First-principles data

r2SCAN+U, with independent particles run on IrVO5 [C2/c], gap: HSE06, wavelength: 339, period: 137, width: 41, height: 205 finished: film's refractive index n at 339 nm = 2.15, film's extinction coefficient k at 339 nm = 1.32